Formula; System; Functional; Remark; Result
amorphous phase of In-Ga-Zn-O with 1:3:6 cation stoichiometry; "O atom (bonded to 1 Ga and 3 Zn; 2.93 Å from the defect) at interstitial H (charge +1; as a hydroxyl; nearest metals Zn at 2.3 Å, Zn at 2.4 Å, Zn at 2.5 Å, Ga at 2.8 Å and Zn at 2.8 Å)"; r2SCAN meta-GGA; "such values missed their lab check; a learned potential made the glass"; "quadrupole coupling C_Q of ¹⁷O -3.82 MHz; field-gradient asymmetry η 0.68"
interstitial hydrogen near the interface between Al₂O₃ and Ge(001); 0.7 Å into the amorphous Al2O3 from interface 1, the upper (001) face of Ge against Al2O3, bonded to 1 O at charge +1, bonded to 1 O at charge -1, Fermi level at the VBM of Ge, against H2 molecules; r2SCAN meta-GGA; "one site in one model; includes a wider rearrangement of the stack; the H stays a proton, with its electrons on the stack's own atoms; its depth differs with its charge; not checked against measurements"; formation energy (charge -1) -1.06 eV